β-Si$_3$N$_4$, P–P complex (PSi–PSi), charge +1, spin 1/2, about C1 symmetry, nucleus: N with 1 P at 1.69 Å and 2 Si at 1.72 to 1.76 Å, 1.69 Å from the atom with the most spin | PBEsol on HSE06 geometries (remark: this charge is never the stable one) | a$_{iso}$(¹⁴N) 45.2 MHz | dipolar hyperfine coupling T of ¹⁴N (A∥ = A$_{iso}$ + 2T) 4.10 MHz | ¹⁴N nuclear quadrupole coupling constant -2.58 MHz | Voronoi spin population of the atom 0.097 electrons